Compound, Symmetry, System, Method, Remark, Result, experimental value
HfZr2MoC4, R3m, -, PBEsol, -, N(E) within ~0.2 eV of EF 0.249 states/eV per atom; polycrystalline shear modulus in the Voigt-Reuss-Hill approximation 188.1 GPa; aggregate Young's modulus Y (VRH) 457.5 GPa; second-order elastic constant C11 506.9 GPa; second-order elastic constant C12 132.0 GPa; second-order elastic constant C13 162.6 GPa, -
Nb4VRu3, "Cmmm, orthorhombic", -, r²SCAN, -, mass density 9.606 g/cm3; mean nearest-neighbour (NN) spacing 2.722 Å; lattice constant a 6.310 Å; lattice constant b 8.923 Å; lattice parameter c 4.456 Å; average distance from V to its 8 nearest neighbors 2.721 Å, -
D022 NbPd3, -, "gold substitutional on palladium (site 1 of 2), 1 of 27 replaced", AM05, doubtful: it includes the strain energy of another functional's geometry, energy of substitution 0.32 eV, -
ZrWMo2S8, "P-6m2, hexagonal", "selenium substitutional on sulfur (site 1 of 4), 1 of 24 replaced", optB88-vdW, "doubtful: the cells may differ in a second way, such as a distortion that only some of them made, so their differences needn't come from the stated change", N(E) within ~0.4 eV of EF 0.129 states/eV per atom, -
Y3GaN, "Pm-3m, cubic", "neutral vacancy on the yttrium sublattice, relative to the pure elements, supercell of 40 atoms", revTPSS, doubtful: it includes the strain energy of another functional's geometry, formation energy E_f 2.16 eV, -
CaIrCoSi2, "I-4m2, tetragonal", "(100) face, 4.0 Å thick", HSEsol, -, net magnetization 0.34 μB/atom, -
Ba3Pd2Zn4, C2/m, "Mg substituting for Zn (next to 1 Pd and 2 Zn), 1 in 12", HSE06, -, N(E) within ~0.4 eV of EF 0.547 states/eV per atom, -
RhPt3Al4, R3, "Ir substituting for Pt, 1 in 12", r2SCAN+SOC, doubtful: it includes the strain energy of another functional's geometry, energy of substitution 0.54 eV, -
HfTa4VC4, "P2/m, monoclinic", "boron substitutional on carbon (next to 2 Hf, 3 Ta and 1 V), 1 of 16 replaced", HSE06, -, N(E) within ~0.4 eV of EF 0.235 states/eV per atom, -
N2SI2, "P2_1/c, monoclinic", "two-dimensional crystal, 1-layer slab", r2SCAN+D3(BJ), -, E_vac − E_VBM 5.73 eV, -
TiW3, "Immm, orthorhombic", "(010) face, 6.6 Å thick", MS-B86bl, -, N(E) within ~0.2 eV of EF 1.099 states/eV per atom, -
SnGeSb3O10, C2, -, LDA, "doubtful: the average over energy may be far from the value at the Fermi level itself, and can even change the other way", N(E) within ~0.4 eV of EF 0.176 states/eV per atom, -
Lu2TlF7, "Cmmm, orthorhombic", -, PET-MAD-S 1.6 (machine-learned potential), without LO-TO splitting, maximum zone-center phonon frequency (no LO-TO splitting) 508 cm^-1, -
Cd4HgS3Te2, "Cm, monoclinic", -, Stillinger-Weber (force field), -, polycrystalline shear modulus in the Voigt-Reuss-Hill approximation 27.62 GPa; aggregate Young's modulus Y (VRH) 70.46 GPa; Poisson's ratio νH in the Hill approximation 0.276; isotropic aggregate VP 3.884 km/s; polycrystalline shear wave velocity 2.162 km/s; Debye temperature from elastic constants 235.6 K, -
L10 VPt, -, "(110) face, 9.4 Å thick", BEEF-vdW, -, calculated band gap 0.00 eV, -
Rb2LaOsO6, "Fm-3m, cubic", "scandium substitutional on lanthanum, 1 of 4 replaced", r²SCAN, -, energy of substitution 1.04 eV, -
Sc4Ge2Sb, "I-42d, tetragonal", -, SOGGA, -, N(E) within ~0.4 eV of EF 0.748 states/eV per atom, -
Ti4NbGa3, "I4/mmm, tetragonal", "(100) face, 8.7 Å thick", PBEsol, -, N(E) within ~0.2 eV of EF 1.039 states/eV per atom, -
Ag9Cu, "P4/mmm, tetragonal", -, PBEsol, -, bulk modulus B0 123 GPa, -
CdZn3STe3, Pm, "neutral Zn vacancy (site 3 of 3), 32-atom cell, from the pure elements", HSE06, doubtful: it includes the strain energy of another functional's geometry, formation energy E_f 3.49 eV, -
ZrTeS4, -, "niobium substitutional on tellurium in a sheet, 1 of 6 replaced", HSE06, doubtful, E_vac − E_VBM 6.03 eV, -
LaPdHg, "P31m, trigonal", "zinc substitutional on palladium (next to 6 Hg and 3 La), 1 of 9 replaced", r²SCAN, -, N(E) within ~0.4 eV of EF 0.654 states/eV per atom, -
congolite (iron chlorine boracite), -, -, r²SCAN, -, lattice constant a 8.624 Å; lattice parameter c 21.00 Å, "a = 8.623, c = 21.05 Å (trigonal boracite, 298 K, X-ray diffraction)"
CrIr4, "I4/m, tetragonal", "(001) face, 7.5 Å thick", r2SCAN+rVV10, -, net magnetization 0.37 μB/atom, -